Relaxed structures from a DFT study of Au on Ta's site at the 1/2⟨111⟩ edge dislocation in Ta (Im-3m)

They can include metastable forms and reference structures, such as a clean host or a free molecule. Learned potentials proposed many of the starting structures, and made any amorphous part.

The defect in the dipole's cell (AuTa413), relaxed in PBEsol with the first 233 atoms held:
414
Lattice="32.7401 0 0 0.522 27.8847 -2.6796 0 0 8.0389" pbc="T T T"
Ta 11.855 17.828 -1.352
Ta 6.124 22.392 -1.351
Ta 9.01 22.459 -1.354
Ta 11.891 22.471 -1.352
Ta 3.021 26.77 -1.357
Ta 6.016 26.922 -1.368
Ta 8.977 27.024 -1.365
Ta 6.289 17.736 -1.341
Ta 9.064 17.816 -1.35
Ta 11.919 27.045 -1.347
Ta 14.866 26.98 -1.337
Ta 6.184 5.792 -0.051
Ta 9.29 5.956 -0.074
Ta 5.526 10.532 -0.064
Ta 8.22 10.731 -0.057
Ta 0.45 1.016 0.001
Ta 18.372 1.148 -0.014
Ta 3.452 1.175 -0.011
Ta 6.456 1.334 -0.024
Ta 15.372 1.312 -0.002
Ta 9.433 1.44 -0.022
Ta 12.394 1.43 0
Ta 24.4 5.441 -0.013
Ta 27.278 5.415 -0.011
Ta 30.16 5.448 -0.01
Ta 0.31 5.53 -0.017
Ta 21.514 5.519 -0.007
Ta 3.221 5.647 -0.031
Ta 18.609 5.633 0.006
Ta 15.654 5.775 0.022
Ta 32.836 10.195 -0.029
Ta 2.827 10.346 -0.049
Ta 16.301 10.52 0.037
Ta 13.612 10.721 0.035
Ta 10.917 10.816 -0.008
Ta 5.425 15.317 -0.012
Ta 8.166 15.443 -0.017
Ta 13.68 15.44 -0.005
Ta 10.923 15.487 -0.01
Ta 5.278 20.05 0.007
Ta 8.097 20.133 -0.005
Ta 13.757 20.134 -0.019
Ta 10.927 20.164 -0.012
Ta 5.075 24.625 -0.025
Ta 8.014 24.724 -0.022
Ta 13.852 24.733 -0.004
Ta 10.933 24.766 -0.014
Ta 12.561 5.95 0.053
Ta 7.46 8.271 1.176
Ta 10.058 8.4 1.231
Ta 26.304 3.124 1.326
Ta 29.222 3.143 1.336
Ta 23.382 3.18 1.318
Ta 32.152 3.226 1.341
Ta 20.44 3.291 1.316
Ta 2.375 3.358 1.334
Ta 17.459 3.445 1.331
Ta 5.379 3.523 1.317
Ta 14.437 3.62 1.349
Ta 8.407 3.675 1.308
Ta 11.422 3.705 1.332
Ta 26.337 7.727 1.329
Ta 29.168 7.74 1.324
Ta 23.509 7.775 1.338
Ta 31.992 7.807 1.313
Ta 2.052 7.918 1.29
Ta 4.8 8.064 1.252
Ta 4.556 12.866 1.307
Ta 7.261 13.045 1.297
Ta 10 13.134 1.318
Ta 7.211 17.77 1.335
Ta 9.994 17.827 1.328
Ta 12.784 17.816 1.326
Ta 4.193 22.325 1.336
Ta 7.087 22.419 1.327
Ta 9.971 22.469 1.326
Ta 12.85 22.462 1.329
Ta 4.022 26.824 1.318
Ta 15.854 26.941 1.343
Ta 7.006 26.964 1.311
Ta 9.959 27.041 1.319
Ta 12.899 27.032 1.338
Ta 20.7 7.869 1.353
Ta 17.931 8 1.388
Ta 15.235 8.176 1.435
Ta 15.479 12.982 1.357
Ta 12.756 13.113 1.352
Ta 4.455 17.65 1.35
Ta 12.629 8.385 1.503
Ta 4.202 5.692 2.644
Ta 7.202 5.856 2.614
Ta 10.363 5.958 2.646
Ta 1.011 10.242 2.645
Ta 3.728 10.404 2.624
Ta 6.424 10.602 2.617
Ta 9.121 10.777 2.63
Ta 1.449 1.067 2.677
Ta 4.454 1.229 2.664
Ta 16.371 1.258 2.674
Ta 7.45 1.376 2.654
Ta 13.385 1.398 2.68
Ta 10.42 1.453 2.664
Ta 25.359 5.426 2.667
Ta 28.238 5.42 2.67
Ta 22.477 5.488 2.669
Ta 31.122 5.47 2.668
Ta 1.277 5.566 2.659
Ta 19.581 5.592 2.681
Ta 16.645 5.724 2.694
Ta 13.601 5.907 2.734
Ta 17.199 10.456 2.713
Ta 14.51 10.66 2.716
Ta 11.815 10.803 2.696
Ta 3.613 15.205 2.676
Ta 6.336 15.366 2.664
Ta 14.595 15.405 2.675
Ta 9.084 15.467 2.664
Ta 11.843 15.481 2.672
Ta 6.216 20.083 2.682
Ta 9.04 20.15 2.671
Ta 11.871 20.161 2.666
Ta 3.096 24.533 2.661
Ta 6.058 24.664 2.655
Ta 8.988 24.746 2.66
Ta 14.828 24.707 2.678
Ta 11.906 24.763 2.67
Ta 8.321 8.349 3.827
Ta 5.696 8.124 3.917
Ta 27.276 3.122 4.009
Ta 21.424 3.248 3.995
Ta 24.357 3.154 4
Ta 30.196 3.165 4.017
Ta 0.395 3.265 4.02
Ta 3.371 3.411 4.008
Ta 18.457 3.39 4.005
Ta 6.389 3.582 3.99
Ta 15.448 3.561 4.022
Ta 9.412 3.696 3.997
Ta 12.428 3.689 4.02
Ta 27.281 7.724 4.008
Ta 0.189 7.84 3.988
Ta 21.633 7.833 4.026
Ta 24.45 7.754 4.015
Ta 30.111 7.757 4.001
Ta 2.975 7.963 3.957
Ta 10.906 8.393 4.021
Ta 2.755 12.745 3.994
Ta 5.456 12.93 3.983
Ta 8.17 13.087 3.979
Ta 10.92 13.139 4.009
Ta 13.668 13.081 4.038
Ta 5.37 17.695 4.024
Ta 8.136 17.797 4.011
Ta 10.925 17.831 4.008
Ta 13.711 17.797 4.004
Ta 5.159 22.36 4.012
Ta 8.049 22.442 4.005
Ta 13.809 22.446 4.009
Ta 10.931 22.473 4.006
Ta 2.019 26.716 4.007
Ta 5.021 26.875 3.994
Ta 16.845 26.896 4.022
Ta 7.993 26.998 3.992
Ta 10.939 27.048 4.005
Ta 13.882 27.01 4.021
Ta 18.849 7.953 4.055
Ta 16.126 8.109 4.093
Ta 13.497 8.335 4.184
Ta 17.372 1.202 5.349
Ta 5.456 1.284 5.339
Ta 8.444 1.413 5.335
Ta 26.318 5.417 5.347
Ta 29.198 5.43 5.35
Ta 23.439 5.462 5.347
Ta 32.085 5.498 5.346
Ta 2.246 5.605 5.333
Ta 5.189 5.74 5.317
Ta 8.249 5.922 5.276
Ta 1.921 10.292 5.318
Ta 4.627 10.466 5.299
Ta 7.32 10.672 5.3
Ta 10.018 10.806 5.327
Ta 7.25 15.409 5.342
Ta 10.004 15.482 5.346
Ta 12.814 20.15 5.343
Ta 9.983 20.16 5.349
Ta 4.088 24.581 5.337
Ta 7.038 24.697 5.336
Ta 9.961 24.76 5.342
Ta 32.195 0.968 5.363
Ta 2.45 1.121 5.352
Ta 11.407 1.449 5.353
Ta 14.378 1.357 5.36
Ta 20.549 5.554 5.356
Ta 17.63 5.677 5.368
Ta 14.644 5.837 5.394
Ta 11.507 5.959 5.377
Ta 18.097 10.394 5.388
Ta 15.404 10.589 5.397
Ta 12.712 10.77 5.39
Ta 4.518 15.263 5.351
Ta 12.762 15.465 5.354
Ta 4.345 20.013 5.374
Ta 7.156 20.11 5.358
Ta 12.879 24.753 5.352
Ta 9.189 8.391 6.52
Ta 3.892 8.011 6.624
Ta 6.586 8.191 6.572
Ta 25.331 3.135 6.682
Ta 28.249 3.129 6.692
Ta 22.405 3.211 6.675
Ta 31.172 3.193 6.699
Ta 1.382 3.31 6.697
Ta 19.451 3.338 6.679
Ta 4.373 3.466 6.682
Ta 16.456 3.501 6.696
Ta 7.401 3.637 6.664
Ta 10.419 3.708 6.684
Ta 13.432 3.663 6.708
Ta 25.393 7.737 6.691
Ta 28.225 7.728 6.686
Ta 22.569 7.802 6.701
Ta 31.052 7.78 6.677
Ta 1.123 7.877 6.66
Ta 19.771 7.909 6.722
Ta 3.656 12.804 6.67
Ta 6.357 12.991 6.659
Ta 14.575 13.037 6.719
Ta 9.083 13.117 6.666
Ta 11.839 13.132 6.7
Ta 17.023 8.051 6.76
Ta 14.357 8.252 6.83
Ta 11.758 8.401 6.805
Ta 25.489 17.119 -1.385
Ta 22.803 17.298 -1.398
Ta 20.105 17.492 -1.392
Ta 17.387 17.649 -1.373
Ta 14.633 17.768 -1.359
Ta 26.736 21.907 -1.369
Ta 23.591 22.025 -1.385
Ta 20.579 22.205 -1.366
Ta 17.655 22.336 -1.357
Ta 14.768 22.427 -1.351
Ta 23.837 26.516 -1.362
Ta 20.848 26.68 -1.354
Ta 28.177 17.102 -1.342
Ta 30.878 17.235 -1.307
Ta 0.832 17.428 -1.307
Ta 3.544 17.598 -1.324
Ta 30.005 21.98 -1.296
Ta 33.037 22.153 -1.325
Ta 3.228 22.285 -1.339
Ta 26.799 26.425 -1.346
Ta 29.764 26.478 -1.335
Ta 32.756 26.612 -1.345
Ta 17.846 26.846 -1.339
Ta 24.683 19.537 -0.205
Ta 22.072 19.766 -0.09
Ta 19.347 19.935 -0.061
Ta 27.267 0.837 -0.005
Ta 24.329 0.87 -0.022
Ta 30.214 0.892 0.004
Ta 21.37 0.987 -0.027
Ta 24.497 10.089 -0.008
Ta 27.284 10.058 -0.014
Ta 30.071 10.095 -0.017
Ta 21.732 10.191 0.004
Ta 19 10.336 0.022
Ta 27.297 14.737 -0.027
Ta 24.542 14.811 -0.035
Ta 30.035 14.814 0.012
Ta 21.818 14.956 -0.04
Ta 32.745 14.968 0.012
Ta 2.709 15.147 0
Ta 19.127 15.147 -0.023
Ta 16.417 15.311 -0.011
Ta 27.266 19.484 0.027
Ta 2.493 19.926 0.032
Ta 16.57 20.054 -0.032
Ta 25.78 24.163 -0.002
Ta 28.817 24.188 0.002
Ta 22.769 24.311 -0.017
Ta 31.844 24.321 0.001
Ta 2.107 24.484 -0.014
Ta 19.764 24.494 -0.005
Ta 16.788 24.641 0.003
Ta 32.506 19.772 0.066
Ta 29.858 19.566 0.152
Ta 26.363 12.408 1.323
Ta 29.123 12.429 1.329
Ta 23.61 12.48 1.321
Ta 31.869 12.53 1.331
Ta 20.883 12.625 1.333
Ta 1.851 12.688 1.319
Ta 18.178 12.796 1.345
Ta 26.382 17.05 1.284
Ta 23.67 17.212 1.273
Ta 21.004 17.433 1.29
Ta 18.291 17.597 1.299
Ta 15.552 17.735 1.316
Ta 24.609 21.94 1.281
Ta 27.982 21.947 1.333
Ta 1.278 22.201 1.348
Ta 21.556 22.154 1.303
Ta 18.621 22.3 1.317
Ta 15.728 22.401 1.325
Ta 27.784 26.422 1.345
Ta 24.831 26.469 1.322
Ta 30.761 26.519 1.343
Ta 21.85 26.617 1.324
Ta 1.022 26.666 1.331
Ta 18.845 26.791 1.337
Ta 29.064 17.148 1.358
Ta 31.778 17.299 1.375
Ta 1.733 17.489 1.368
Ta 31.053 22.052 1.371
Au 25.515 19.396 2.533
Ta 25.452 14.771 2.645
Ta 22.728 14.908 2.641
Ta 22.886 19.703 2.553
Ta 20.228 19.888 2.616
Ta 17.492 20.017 2.643
Ta 23.796 24.23 2.649
Ta 25.31 0.848 2.663
Ta 28.247 0.844 2.68
Ta 22.361 0.94 2.654
Ta 31.202 0.927 2.685
Ta 19.374 1.093 2.661
Ta 25.423 10.072 2.668
Ta 28.212 10.065 2.666
Ta 30.995 10.125 2.66
Ta 22.65 10.151 2.679
Ta 19.905 10.285 2.694
Ta 28.202 14.77 2.668
Ta 30.939 14.859 2.693
Ta 0.904 15.029 2.686
Ta 20.024 15.087 2.652
Ta 17.322 15.258 2.665
Ta 0.661 19.827 2.733
Ta 3.414 19.971 2.704
Ta 14.695 20.112 2.657
Ta 26.796 24.149 2.686
Ta 29.819 24.223 2.689
Ta 20.76 24.435 2.673
Ta 32.844 24.378 2.677
Ta 17.772 24.598 2.682
Ta 28.127 19.52 2.773
Ta 30.741 19.642 2.795
Ta 24.528 12.449 3.998
Ta 27.285 12.406 4.002
Ta 30.041 12.455 4.009
Ta 21.79 12.575 4.004
Ta 32.78 12.578 4.007
Ta 19.079 12.739 4.021
Ta 16.379 12.92 4.032
Ta 24.585 17.139 3.976
Ta 27.303 17.08 3.994
Ta 29.979 17.186 4.039
Ta 21.905 17.371 3.959
Ta 2.639 17.545 4.042
Ta 19.195 17.544 3.978
Ta 16.471 17.693 3.992
Ta 25.684 21.916 3.96
Ta 22.559 22.099 3.973
Ta 32.049 22.107 4.047
Ta 2.256 22.243 4.025
Ta 19.585 22.26 4.001
Ta 16.691 22.371 4.004
Ta 25.819 26.445 4.003
Ta 28.772 26.448 4.028
Ta 22.851 26.557 3.999
Ta 31.753 26.56 4.02
Ta 19.846 26.735 4.011
Ta 32.676 17.362 4.055
Ta 28.967 21.94 4.054
Ta 23.837 19.643 5.159
Ta 26.289 0.837 5.348
Ta 23.346 0.899 5.336
Ta 20.375 1.034 5.337
Ta 26.352 10.06 5.346
Ta 29.142 10.076 5.344
Ta 31.917 10.157 5.336
Ta 23.627 14.839 5.328
Ta 26.366 14.765 5.332
Ta 20.922 15.027 5.326
Ta 18.224 15.203 5.341
Ta 26.435 19.456 5.289
Ta 21.174 19.831 5.272
Ta 18.424 19.98 5.318
Ta 15.632 20.086 5.334
Ta 24.797 24.205 5.344
Ta 29.23 0.866 5.361
Ta 23.571 10.118 5.355
Ta 20.816 10.235 5.368
Ta 29.125 14.78 5.365
Ta 31.843 14.91 5.372
Ta 1.806 15.087 5.363
Ta 15.505 15.36 5.352
Ta 1.572 19.878 5.403
Ta 27.797 24.168 5.358
Ta 30.822 24.261 5.369
Ta 1.108 24.429 5.352
Ta 21.769 24.372 5.351
Ta 18.764 24.549 5.358
Ta 15.805 24.677 5.361
Ta 29.001 19.521 5.487
Ta 31.616 19.706 5.453
Ta 25.445 12.427 6.678
Ta 28.206 12.408 6.684
Ta 22.698 12.523 6.682
Ta 30.956 12.489 6.69
Ta 0.947 12.631 6.683
Ta 19.98 12.684 6.696
Ta 17.279 12.857 6.708

The defect in the dipole's cell (AuTa413), relaxed in PBEsol with the first 231 atoms held:
414
Lattice="32.7401 0 0 0.522 27.8847 -2.6796 0 0 8.0389" pbc="T T T"
Ta 11.855 17.828 -1.352
Ta 14.636 17.769 -1.359
Ta 14.77 22.425 -1.352
Ta 9.01 22.459 -1.354
Ta 11.891 22.471 -1.352
Ta 6.016 26.922 -1.368
Ta 8.977 27.024 -1.365
Ta 6.289 17.736 -1.341
Ta 9.064 17.816 -1.35
Ta 11.919 27.045 -1.347
Ta 14.866 26.98 -1.337
Ta 6.184 5.792 -0.051
Ta 9.29 5.956 -0.074
Ta 5.526 10.532 -0.064
Ta 8.22 10.731 -0.057
Ta 18.372 1.148 -0.014
Ta 6.456 1.334 -0.024
Ta 15.372 1.312 -0.002
Ta 9.433 1.44 -0.022
Ta 12.394 1.43 0
Ta 24.4 5.441 -0.013
Ta 30.16 5.448 -0.01
Ta 0.31 5.53 -0.017
Ta 21.514 5.519 -0.007
Ta 3.221 5.647 -0.031
Ta 18.609 5.633 0.006
Ta 15.654 5.775 0.022
Ta 24.496 10.09 -0.008
Ta 27.282 10.057 -0.012
Ta 30.071 10.093 -0.016
Ta 21.73 10.191 0.004
Ta 32.836 10.195 -0.029
Ta 2.827 10.346 -0.049
Ta 18.999 10.337 0.022
Ta 16.301 10.52 0.037
Ta 13.612 10.721 0.035
Ta 10.917 10.816 -0.008
Ta 5.425 15.317 -0.012
Ta 16.416 15.313 -0.011
Ta 8.166 15.443 -0.017
Ta 13.68 15.44 -0.005
Ta 10.923 15.487 -0.01
Ta 8.097 20.133 -0.005
Ta 13.757 20.134 -0.019
Ta 16.574 20.053 -0.031
Ta 10.927 20.164 -0.012
Ta 16.786 24.638 0.001
Ta 8.014 24.724 -0.022
Ta 13.852 24.733 -0.004
Ta 10.933 24.766 -0.014
Ta 12.561 5.95 0.053
Ta 7.46 8.271 1.176
Ta 10.058 8.4 1.231
Ta 20.44 3.291 1.316
Ta 2.375 3.358 1.334
Ta 17.459 3.445 1.331
Ta 5.379 3.523 1.317
Ta 14.437 3.62 1.349
Ta 8.407 3.675 1.308
Ta 11.422 3.705 1.332
Ta 26.337 7.727 1.329
Ta 29.168 7.74 1.324
Ta 23.509 7.775 1.338
Ta 31.992 7.807 1.313
Ta 2.052 7.918 1.29
Ta 4.8 8.064 1.252
Ta 20.884 12.626 1.33
Ta 1.853 12.686 1.319
Ta 18.179 12.797 1.345
Ta 4.556 12.866 1.307
Ta 7.261 13.045 1.297
Ta 10 13.134 1.318
Ta 15.557 17.735 1.316
Ta 7.211 17.77 1.335
Ta 9.994 17.827 1.328
Ta 12.784 17.816 1.326
Ta 7.087 22.419 1.327
Ta 15.732 22.398 1.326
Ta 9.971 22.469 1.326
Ta 12.85 22.462 1.329
Ta 15.854 26.941 1.343
Ta 7.006 26.964 1.311
Ta 9.959 27.041 1.319
Ta 12.899 27.032 1.338
Ta 20.7 7.869 1.353
Ta 17.931 8 1.388
Ta 15.235 8.176 1.435
Ta 15.479 12.982 1.357
Ta 12.756 13.113 1.352
Ta 12.629 8.385 1.503
Ta 4.202 5.692 2.644
Ta 7.202 5.856 2.614
Ta 10.363 5.958 2.646
Ta 1.011 10.242 2.645
Ta 3.728 10.404 2.624
Ta 6.424 10.602 2.617
Ta 9.121 10.777 2.63
Ta 4.454 1.229 2.664
Ta 16.371 1.258 2.674
Ta 7.45 1.376 2.654
Ta 13.385 1.398 2.68
Ta 10.42 1.453 2.664
Ta 25.359 5.426 2.667
Ta 22.477 5.488 2.669
Ta 31.122 5.47 2.668
Ta 1.277 5.566 2.659
Ta 19.581 5.592 2.681
Ta 16.645 5.724 2.694
Ta 13.601 5.907 2.734
Ta 25.423 10.071 2.669
Ta 28.213 10.061 2.667
Ta 30.996 10.12 2.661
Ta 22.649 10.151 2.679
Ta 19.905 10.285 2.695
Ta 17.199 10.456 2.713
Ta 14.51 10.66 2.716
Ta 11.815 10.803 2.696
Ta 17.322 15.259 2.665
Ta 6.336 15.366 2.664
Ta 14.595 15.405 2.675
Ta 9.084 15.467 2.664
Ta 11.843 15.481 2.672
Ta 9.04 20.15 2.671
Ta 14.699 20.112 2.657
Ta 11.871 20.161 2.666
Ta 8.988 24.746 2.66
Ta 14.828 24.707 2.678
Ta 11.906 24.763 2.67
Ta 8.321 8.349 3.827
Ta 5.696 8.124 3.917
Ta 3.371 3.411 4.008
Ta 18.457 3.39 4.005
Ta 6.389 3.582 3.99
Ta 15.448 3.561 4.022
Ta 9.412 3.696 3.997
Ta 12.428 3.689 4.02
Ta 27.281 7.724 4.008
Ta 0.189 7.84 3.988
Ta 21.633 7.833 4.026
Ta 24.45 7.754 4.015
Ta 30.111 7.757 4.001
Ta 2.975 7.963 3.957
Ta 10.906 8.393 4.021
Ta 2.755 12.745 3.994
Ta 19.079 12.739 4.021
Ta 5.456 12.93 3.983
Ta 16.379 12.921 4.033
Ta 8.17 13.087 3.979
Ta 10.92 13.139 4.009
Ta 13.668 13.081 4.038
Ta 16.476 17.695 3.991
Ta 8.136 17.797 4.011
Ta 10.925 17.831 4.008
Ta 13.711 17.797 4.004
Ta 8.049 22.442 4.005
Ta 13.809 22.446 4.009
Ta 10.931 22.473 4.006
Ta 16.845 26.896 4.022
Ta 7.993 26.998 3.992
Ta 10.939 27.048 4.005
Ta 13.882 27.01 4.021
Ta 18.849 7.953 4.055
Ta 16.126 8.109 4.093
Ta 13.497 8.335 4.184
Ta 17.372 1.202 5.349
Ta 5.456 1.284 5.339
Ta 8.444 1.413 5.335
Ta 29.198 5.43 5.35
Ta 23.439 5.462 5.347
Ta 32.085 5.498 5.346
Ta 2.246 5.605 5.333
Ta 5.189 5.74 5.317
Ta 8.249 5.922 5.276
Ta 26.352 10.06 5.348
Ta 29.143 10.073 5.346
Ta 31.918 10.155 5.336
Ta 1.921 10.292 5.318
Ta 4.627 10.466 5.299
Ta 7.32 10.672 5.3
Ta 10.018 10.806 5.327
Ta 18.225 15.203 5.339
Ta 7.25 15.409 5.342
Ta 10.004 15.482 5.346
Ta 12.814 20.15 5.343
Ta 15.638 20.085 5.333
Ta 9.983 20.16 5.349
Ta 7.038 24.697 5.336
Ta 9.961 24.76 5.342
Ta 11.407 1.449 5.353
Ta 14.378 1.357 5.36
Ta 20.549 5.554 5.356
Ta 17.63 5.677 5.368
Ta 14.644 5.837 5.394
Ta 11.507 5.959 5.377
Ta 23.571 10.117 5.355
Ta 20.815 10.236 5.369
Ta 18.097 10.394 5.388
Ta 15.404 10.589 5.397
Ta 12.712 10.77 5.39
Ta 4.518 15.263 5.351
Ta 15.508 15.362 5.352
Ta 12.762 15.465 5.354
Ta 7.156 20.11 5.358
Ta 15.805 24.675 5.359
Ta 12.879 24.753 5.352
Ta 9.189 8.391 6.52
Ta 3.892 8.011 6.624
Ta 6.586 8.191 6.572
Ta 1.382 3.31 6.697
Ta 19.451 3.338 6.679
Ta 4.373 3.466 6.682
Ta 16.456 3.501 6.696
Ta 7.401 3.637 6.664
Ta 10.419 3.708 6.684
Ta 13.432 3.663 6.708
Ta 25.393 7.737 6.691
Ta 28.225 7.728 6.686
Ta 22.569 7.802 6.701
Ta 31.052 7.78 6.677
Ta 1.123 7.877 6.66
Ta 19.771 7.909 6.722
Ta 19.98 12.682 6.695
Ta 3.656 12.804 6.67
Ta 17.279 12.858 6.708
Ta 6.357 12.991 6.659
Ta 14.575 13.037 6.719
Ta 9.083 13.117 6.666
Ta 11.839 13.132 6.7
Ta 17.023 8.051 6.76
Ta 14.357 8.252 6.83
Ta 11.758 8.401 6.805
Ta 25.499 17.118 -1.405
Ta 22.806 17.296 -1.411
Ta 20.113 17.49 -1.397
Ta 17.393 17.649 -1.373
Ta 23.557 22.045 -1.401
Ta 26.629 21.956 -1.441
Ta 20.576 22.206 -1.375
Ta 17.658 22.33 -1.361
Ta 23.823 26.536 -1.364
Ta 29.771 26.488 -1.354
Ta 20.835 26.684 -1.353
Ta 3.018 26.767 -1.357
Ta 28.189 17.106 -1.33
Ta 30.889 17.211 -1.296
Ta 0.841 17.421 -1.295
Ta 3.547 17.599 -1.319
Ta 29.954 21.966 -1.284
Ta 33.016 22.146 -1.312
Ta 3.221 22.285 -1.335
Ta 6.122 22.392 -1.35
Ta 26.806 26.434 -1.349
Ta 32.75 26.599 -1.343
Ta 17.841 26.845 -1.341
Ta 24.719 19.532 -0.206
Ta 22.088 19.774 -0.1
Ta 19.362 19.929 -0.06
Ta 27.271 0.841 -0.011
Ta 24.329 0.881 -0.021
Ta 30.216 0.895 -0.001
Ta 0.448 1.012 -0.002
Ta 21.366 0.99 -0.023
Ta 3.451 1.174 -0.011
Ta 27.279 5.417 -0.012
Ta 24.542 14.805 -0.046
Ta 27.285 14.759 -0.016
Ta 30.032 14.807 0.019
Ta 21.83 14.964 -0.041
Ta 32.749 14.955 0.018
Ta 2.712 15.145 0.003
Ta 19.127 15.145 -0.027
Ta 27.303 19.547 -0.049
Ta 2.494 19.925 0.042
Ta 5.279 20.05 0.009
Ta 25.764 24.206 -0.031
Ta 28.797 24.227 -0.028
Ta 22.759 24.319 -0.024
Ta 31.799 24.288 0.004
Ta 2.091 24.474 -0.012
Ta 19.754 24.495 -0.01
Ta 5.073 24.625 -0.024
Ta 32.511 19.759 0.094
Ta 29.898 19.521 0.187
Ta 26.304 3.126 1.329
Ta 29.222 3.143 1.333
Ta 23.383 3.179 1.32
Ta 32.154 3.226 1.339
Ta 26.364 12.411 1.323
Ta 29.12 12.425 1.331
Ta 23.612 12.482 1.319
Ta 31.868 12.522 1.332
Ta 26.4 17.104 1.285
Ta 23.701 17.222 1.277
Ta 21.009 17.427 1.275
Ta 18.302 17.599 1.3
Ta 24.564 21.963 1.252
Au 27.797 22.006 1.324
Ta 21.548 22.155 1.296
Ta 4.192 22.326 1.338
Ta 18.624 22.293 1.315
Ta 27.788 26.418 1.329
Ta 24.832 26.475 1.325
Ta 30.75 26.494 1.33
Ta 21.841 26.624 1.323
Ta 1.009 26.653 1.331
Ta 4.017 26.821 1.318
Ta 18.84 26.791 1.335
Ta 29.086 17.128 1.374
Ta 31.785 17.27 1.38
Ta 1.743 17.481 1.379
Ta 4.457 17.649 1.351
Ta 31.008 21.999 1.401
Ta 1.271 22.19 1.357
Ta 25.59 19.483 2.478
Ta 25.455 14.78 2.639
Ta 22.732 14.905 2.635
Ta 20.028 15.086 2.648
Ta 22.985 19.711 2.552
Ta 20.28 19.882 2.606
Ta 17.508 20.014 2.642
Ta 23.778 24.258 2.648
Ta 22.355 0.944 2.656
Ta 25.312 0.852 2.661
Ta 28.253 0.853 2.671
Ta 31.205 0.921 2.683
Ta 1.447 1.063 2.677
Ta 19.37 1.094 2.662
Ta 28.239 5.42 2.668
Ta 28.205 14.765 2.676
Ta 30.943 14.84 2.702
Ta 0.91 15.019 2.692
Ta 3.614 15.204 2.677
Ta 28.18 19.554 2.742
Ta 3.416 19.971 2.71
Ta 6.216 20.084 2.683
Ta 26.776 24.214 2.682
Ta 29.807 24.223 2.687
Ta 20.748 24.439 2.664
Ta 32.819 24.353 2.677
Ta 3.086 24.53 2.663
Ta 17.769 24.594 2.679
Ta 6.056 24.663 2.654
Ta 0.676 19.821 2.751
Ta 30.771 19.57 2.856
Ta 25.62 21.941 3.939
Ta 27.277 3.121 4.009
Ta 21.425 3.246 3.996
Ta 24.359 3.151 4.001
Ta 30.196 3.161 4.015
Ta 0.394 3.262 4.019
Ta 24.527 12.448 3.998
Ta 27.283 12.406 4.005
Ta 30.038 12.448 4.014
Ta 21.79 12.573 4.005
Ta 32.779 12.572 4.009
Ta 27.296 17.098 3.993
Ta 24.599 17.169 3.953
Ta 21.908 17.367 3.952
Ta 19.21 17.547 3.971
Ta 5.37 17.696 4.024
Ta 22.546 22.109 3.963
Ta 2.242 22.243 4.028
Ta 19.596 22.249 3.988
Ta 5.158 22.361 4.014
Ta 16.694 22.365 4.003
Ta 28.769 26.44 4.005
Ta 25.807 26.475 4.009
Ta 22.836 26.573 3.999
Ta 31.759 26.559 4.02
Ta 2.017 26.714 4.007
Ta 19.837 26.737 4.011
Ta 5.018 26.874 3.994
Ta 29.986 17.15 4.064
Ta 32.682 17.348 4.07
Ta 2.641 17.543 4.051
Ta 28.962 21.962 4.096
Ta 32.014 22.083 4.05
Ta 26.463 19.498 5.201
Ta 23.859 19.648 5.189
Ta 26.29 0.848 5.345
Ta 23.343 0.904 5.333
Ta 20.369 1.039 5.337
Ta 26.318 5.417 5.348
Ta 23.635 14.85 5.311
Ta 26.369 14.765 5.33
Ta 20.929 15.028 5.323
Ta 21.188 19.831 5.272
Ta 18.438 19.974 5.312
Ta 24.775 24.226 5.329
Ta 27.786 24.172 5.346
Ta 21.751 24.385 5.341
Ta 4.084 24.579 5.339
Ta 29.232 0.86 5.356
Ta 32.195 0.963 5.359
Ta 2.45 1.119 5.352
Ta 29.119 14.782 5.369
Ta 31.848 14.892 5.383
Ta 1.81 15.085 5.366
Ta 1.577 19.877 5.417
Ta 4.345 20.014 5.378
Ta 30.799 24.249 5.364
Ta 1.089 24.421 5.351
Ta 18.758 24.546 5.354
Ta 29.017 19.517 5.518
Ta 31.625 19.699 5.494
Ta 25.331 3.136 6.684
Ta 28.249 3.129 6.689
Ta 22.403 3.213 6.676
Ta 31.173 3.191 6.696
Ta 25.445 12.424 6.678
Ta 28.203 12.412 6.688
Ta 22.7 12.525 6.681
Ta 30.955 12.48 6.693
Ta 0.947 12.627 6.684
